1. a-In-Zn-O (cation ratio In:Zn = 1:3), Zn atom (bonded to 4 O at 1.93 to 1.98 Å) (the higher in coupling of 2 such), quenched structure 2, no defects: LAK on r2SCAN geometries (remark: such values missed their lab check; a learned potential made the glass) ⁶⁷Zn quadrupole coupling constant (C_Q) 8.2 MHz
2. reduced-density amorphous InGaZnO₄ (ρ = 5.53 g cm⁻³), O atom (of a hydroxyl; neighbours Ga at 1.95 Å (which has 4 O), Ga at 2.17 Å (5 O), Zn at 2.20 Å (5 O); H at 0.976 Å; 0.98 Å from the defect) at interstitial H (charge +1; as a hydroxyl; nearest metals Ga at 2.4 Å, Ga at 2.6 Å, Zn at 2.6 Å, Zn at 2.9 Å and Ga at 3.0 Å): LAK ΔSCF on r2SCAN geometries (remark: a learned potential made the glass; without the cell's charged background, about 0.2 eV higher per unit of positive charge) O 1s chemical shift in binding energy, referenced to the average of all O sites in the defect-free film 2.25 eV
3. CCCHO(ads) → HCO(ads) + C2(ads) on Mo(110): r2SCAN+rVV10//rev-vdW-DF2 (remark: the same calculation in rev-vdW-DF2 missed its lab check) forward activation barrier from the adsorbed reactant 0.83 eV
4. reaction Ti(N(CH3)2)4(g) + Si2H6(g) → TiSi2(s) + 4 CH3NCH2(g) + 5 H2(g): optB88-vdW//rev-vdW-DF2 (remark: this method missed its lab check, putting depositions too far uphill) electronic energy change of the reaction, ΔE 4.91 eV, Gibbs free energy of reaction at 200 °C and 1 bar partial pressure of each gas -0.13 eV, Gibbs free energy of reaction at 300 °C and 1 bar partial pressure of each gas -1.02 eV, Gibbs free energy of reaction at 400 °C and 1 bar partial pressure of each gas -1.91 eV
5. H–F pair (neutral atoms, isolated), lowest electronic state found, head-on collision, vs. center-of-mass energy: scalar-relativistic PBE0 (remark: not checked against measurements) closest-approach distance at 1000 eV 0.0823 Å
6. wurtzite Ga₀.₇₅Sc₀.₂₅N doped with 2.08% In on the cation sites, σ = 0, monodomain, single SQS configuration, Ga₃₅Sc₁₂InN₄₈: HSE06 (remark: the same calculation in r2SCAN+rVV10 missed its lab check) 33 component of the piezoelectric strain tensor d 8.2 pm/V, 31 component of the piezoelectric strain tensor d -3.3 pm/V, 15 component of the piezoelectric strain tensor d -3.2 pm/V, d33,f of a substrate-clamped film along the c axis 5.31 pm/V
7. bare (111)-oriented aluminum surface, C atom (in C2H6Ga; bonded to 3 H and Ga; one of 2 alike) of reacted GaMe3 (split into C2H6Ga (on Al) and CH3 (on Al)), θ = 0.91 nm⁻²: r2SCAN+rVV10 (remark: other products may be lower) d_C-H 1.09 Å, d_C-Ga 1.99 Å, height h above the top non-H atom of the adsorbate-free slab 3.4 Å
8. AlN (P6₃mc), wurtzite-type, compressed along [2-1-10] with transverse and shear stresses relaxed to zero: r2SCAN (remark: past the first instability in r2SCAN) effective elastic modulus of the slowest sound wave at a compressive strain of 16% -29.6 GPa, effective elastic modulus of the slowest sound wave at a compressive strain of 18% -66.0 GPa, effective elastic modulus of the slowest sound wave at a compressive strain of 28% -353.7 GPa
9. 3C-SiC (F-43m), vacancy of C next to interstitial H, 3C polytype, charge 0, spin 1/2, about C2v symmetry, nucleus: Si with 4 C at 1.87 to 1.89 Å, 3.0 Å from the atom with the most spin, mean of 4 alike: PBEsol on HSE06 geometries (remark: another electronic state than HSE06's; the isotropic part lacks core polarization) isotropic HFCC of ²⁹Si -0.09 MHz, ²⁹Si dipolar hyperfine coupling T (A∥ = a_iso + 2T) 0.13 MHz
10. a-SiO₂ with a surface OH coverage of 4.1 per nm², reaction [C2H2N3]* + HfCp(NMe2)3 → NMe2* + [C2H2N3]Hf(C5H5)(NMe2)2 (HfCp(NMe2)3 = (cyclopentadienyl)tris(dimethylamido)hafnium) at a full inhibitor layer of 1,2,4-triazole (bound by triazole + OH* → C2H2N3* + H2O; 3.4 per nm²), 1.45 nm² surface unit cell, gas-phase pressure of 10 Pa: transition-state theory on optB88-vdW//r2SCAN+rVV10 (remark: not checked against measurements; a higher saddle may lie on the way; an unconfirmed saddle; one patch of a glass that a learned potential made; the slab has a lower form; with estimated vibrations) Arrhenius activation energy of the reaction from the adsorbed state at 250 °C 0.38 eV, log10 of the first-order rate constant for reaction of the adsorbed species, in s⁻¹, at 250 °C 7.6, log10 of the fraction of impinging molecules that react at 250 °C -1.6
11. Al-site Cu at the [1-10] symmetric tilt Σ3 (112) grain boundary in CsCl-type RhAl, one segregated atom for every 0.87 nm² of boundary: PBEsol (remark: not checked against measurements) Δ(2γ_int) per solute atom in the Rice-Wang model, solute at its most stable site on either fracture surface (negative = embrittling) 0.56 eV
12. gaseous GeH(NH2)2, name: diamidohydridogermanium: ωB97X-D3(BJ) zero-point vibrational energy 1.595 eV, minimum harmonic frequency ω_min 150 cm-1, maximum harmonic vibrational wavenumber 3665 cm-1
13. substitutional Al on the Mo site in the Mo(110)/amorphous SiO₂/Mo(110) stack with 1.8 extra O atoms per nm², in the interfacial atomic layer of the electrode at interface 1, 6 Mo and 2 O nearest neighbours, areal density 8.9×10¹³ cm⁻²: PBEsol (remark: one site in one model; includes a wider rearrangement of the stack; not checked against measurements) formation energy at the electrode's Fermi level (against fcc Al and bcc Mo) -0.95 eV
14. (111) SrF₂ surface, reaction Sr(acac)* + F* → Sr vacancy + SrF(acac)(g) at a top Sr atom (originally bonded to 7 F), cell area 1.29 nm²: ωB97M-V//r2SCAN+rVV10 (remark: not checked against measurements) etch product desorption energy 5.96 eV
15. zinc-blende-type Al₀.₆₇Sc₀.₃₃N alloyed with La at a cation fraction of 12.5%, relaxed lattice parameters and positions (zero stress), one Al₂₆Sc₁₆La₆N₄₈ SQS, no configurational averaging: r2SCAN+rVV10 mean net Bader charge of Al 2.47 e, mean net Bader charge of Sc 1.86 e, mean net Bader charge of La 1.78 e, mean net Bader charge of N -2.18 e
16. polar Pca2₁ ZrO₂ containing Y on 6.25% of cation sites together with compensating O-site vacancies on 1.56% of O sites, fully relaxed, one Zr₃₀Y₂O₆₃ special quasirandom structure (SQS), single-domain, x_1 along the long axis and x_3 along P, with P referenced to fluorite: LDA (remark: not checked against measurements) piezoelectric coefficient e33 -1.63 C m⁻², piezoelectric coefficient e31 -0.71 C m⁻², piezoelectric coefficient e32 -1.62 C m⁻², piezoelectric coefficient e15 -0.08 C m⁻², piezoelectric coefficient e24 0.77 C m⁻²